Task: estimate the PBEsol ΔSCF on r²SCAN+rVV10 geometries result for a C atom (in C2H5Zn; bonded to 3 H and C) of reacted ZnEt2 (split into C2H5Zn (on Co and Si) and C2H5 (on Si)) on clean CoSi2(111) with the surface stacking sequence Si/Co/Si (coverage 0.91 per nm²) (remark: not checked against measurements; other products may be lower).
Answer: core-level C 1s binding-energy shift (relative to C bonded to 3 H and C in gaseous ZnEt2, after adding the adsorbate-free surface's work function) -1.38 eV

Task: estimate the RPBE ΔSCF on r²SCAN+rVV10 geometries result for a C atom (in C2H2F3O2; bonded to 3 F and C) of reacted CF3COOH (turned into C2H2F3O2 (with H from the slab, on Ru)) on H/Ru(0001) (1 ML, fcc hollow) (coverage 0.99 per nm²) (remark: not checked against measurements; other products may be lower).
Answer: core-level C 1s binding-energy shift (relative to C bonded to 3 F and C in gaseous CF3COOH, after adding the adsorbate-free surface's work function) -2.15 eV

Task: estimate the RPBE ΔSCF on r²SCAN+rVV10 geometries result for a C atom (in C4F3; bonded to 2 C, and to Si and Ti of the surface) of reacted hexafluorobutadiene (split into C4F3 (on Si and Ti) and 3 × F (on Ti)) on clean (001) face of TiSi2 in the C54 structure (coverage 0.64 per nm²) (remark: not checked against measurements; the thin slab distorts; the surface is metastable, as it has a lower form; other products may be lower).
Answer: core-level C 1s binding-energy shift (relative to C bonded to 2 C and F in gaseous C4F6, after adding the adsorbate-free surface's work function) -6.59 eV

Task: estimate the PBEsol ΔSCF on r²SCAN+rVV10 geometries result for a C atom (bonded to 3 H and Al; one of 2 alike) of intact adsorbed AlMe2(OiPr) on (3NH2 + NH3)/AlN(0001) with one adsorbate on each top-layer Al (coverage 1.00 per nm²) (remark: not checked against measurements; the slab has an unscreened polarization field).
Answer: core-level C 1s binding-energy shift (relative to C bonded to 3 H and Al in gaseous AlMe2(OiPr)) -2.40 eV

Q: What does r²SCAN ΔSCF on r²SCAN+rVV10 geometries give for a C atom (bonded to 3 H and C; one of 4 alike) of intact adsorbed SiH3(NiPr2) on a-Al2O3 (7.2 F/nm²) (coverage 0.90 per nm²) (remark: not checked against measurements; one small patch, and a learned potential made the glass; the surface is metastable, as it has a lower form; a bond of the surface opens)?
A: The core-level C 1s binding-energy shift (relative to C bonded to 3 H and C in gaseous SiH3(NiPr2)) is 0.87 eV, the initial-state part of the C 1s shift (relative to C bonded to 3 H and C in gaseous SiH3(NiPr2)) is 1.59 eV and the final-state (screening) part of the C 1s shift (relative to C bonded to 3 H and C in gaseous SiH3(NiPr2)) is -0.72 eV.

Task: estimate the PBEsol ΔSCF on r²SCAN geometries result for interstitial C next to interstitial O in 4H-SiC (P63mc) (4H polytype, charge +2, on the C site with 4 Si at 1.88 to 1.90 Å, atom: C with 2 C at 1.39 to 1.43 Å and 1 Si at 1.75 Å, part of the defect) (remark: such values missed their lab check; less sure, as charge may have moved towards the hole).
Answer: core-level C 1s binding-energy shift (relative to the mean over C's sites in the perfect crystal) 2.00 eV

Task: estimate the r²SCAN ΔSCF on r²SCAN+rVV10 geometries result for a C atom (in C6H15HfN2; bonded to 2 H, N and C) of the adsorbed product of the step O-Hf(NEtMe)3* → O-Hf(NEtMe)(NMeCHMe)* + HNEtMe (earlier: Hf(NEtMe)4 binds at O-H and loses NEtMe as HNEtMe) on silanol-terminated SiO2 (α-cristobalite, (101) face) with 4.9 single ≡Si–OH sites per nm² (coverage 0.61 per nm²) (remark: not checked against measurements; the product may have lower forms).
Answer: core-level C 1s binding-energy shift (relative to C bonded to 2 H, N and C in gaseous Hf(NEtMe)4) -0.04 eV, initial-state part of the C 1s shift (relative to C bonded to 2 H, N and C in gaseous Hf(NEtMe)4) 0.44 eV and final-state (screening) part of the C 1s shift (relative to C bonded to 2 H, N and C in gaseous Hf(NEtMe)4) -0.48 eV

Q: What does r²SCAN ΔSCF on r²SCAN+rVV10 geometries give for a C atom (bonded to H and 2 C, and to Ir of the surface; one of 4 alike) of intact adsorbed benzotriazole on bare Ir(111) slab (coverage 0.98 per nm²) (remark: not checked against measurements)?
A: The core-level C 1s binding-energy shift (relative to C bonded to H and 2 C in gaseous benzotriazole, 1.38 and 1.41 Å from its heavy neighbours, after adding the adsorbate-free surface's work function) is -0.54 eV, the initial-state part of the C 1s shift (relative to C bonded to H and 2 C in gaseous benzotriazole, 1.38 and 1.41 Å from its heavy neighbours, after adding the adsorbate-free surface's work function) is 2.14 eV and the final-state (screening) part of the C 1s shift (relative to C bonded to H and 2 C in gaseous benzotriazole, 1.38 and 1.41 Å from its heavy neighbours, after adding the adsorbate-free surface's work function) is -2.68 eV.

Q: What does HSE06 ΔSCF on r²SCAN+rVV10 geometries give for a C atom (bonded to O and Co; one of 2 alike) of intact adsorbed Co(CO)3(NO) on pristine p(2×2)-reconstructed Si(100) with buckled dimers (coverage 0.85 per nm²) (remark: not checked against measurements; less sure, as electrons probably drifted into a level that the hole pulls down)?
A: The core-level C 1s binding-energy shift (relative to C bonded to O and Co in gaseous Co(CO)3(NO)) is -2.13 eV.

Task: estimate the HSE06 ΔSCF on r²SCAN+rVV10 geometries result for a C atom (in C13H17HfO; bonded to 3 C and Hf; one of 2 alike) of the adsorbed product of the step O-H* + Hf(MeCp)2Me(OMe) → O-Hf(MeCp)2(OMe)* + CH4 on OH-terminated m-HfO2(-111) (terminal OH: 2.3 nm⁻², bridging OH: 2.3 nm⁻²) (coverage 0.76 per nm²) (remark: not checked against measurements; the product may have lower forms).
Answer: core-level C 1s binding-energy shift (relative to C bonded to 3 C and Hf in gaseous Hf(MeCp)2Me(OMe)) -0.04 eV

Task: estimate the PBEsol ΔSCF on r²SCAN+rVV10 geometries result for a C atom (in C9H9O3Ru; bonded to 2 H, C and Ru; C-C 1.44 Å, C-Ru 2.20 Å) of the adsorbed product of the step Ru(dmbd)(CO)3 → C9H9O3Ru* + H* (Ru(dmbd)(CO)3 dissociates at a C-H bond of one of the diene's methyls; dmbd = 2,3-dimethylbutadiene) on bare Pt(111) slab (coverage 0.94 per nm²) (remark: not checked against measurements; the program warned about the relaxation's electronic state; the product may have lower forms).
Answer: core-level C 1s binding-energy shift (relative to C bonded to 2 H, C and Ru in gaseous Ru(dmbd)(CO)3, after adding the adsorbate-free surface's work function) -0.68 eV

Task: estimate the r²SCAN ΔSCF result for a defect pair of silicon on a lattice site and the hydrogen interstitial (Si_{C}–H_{i}) in C (carbon) (Fd-3m) (charge +1, atom: C with 3 C at 1.52 Å and 1 Si at 1.72 Å, 1.7 Å from the defect) (remark: such values missed their lab check).
Answer: core-level C 1s binding-energy shift (relative to the perfect crystal) -0.54 eV, initial-state part of the C 1s shift (relative to the perfect crystal) -0.61 eV and final-state (screening) part of the C 1s shift (relative to the perfect crystal) 0.07 eV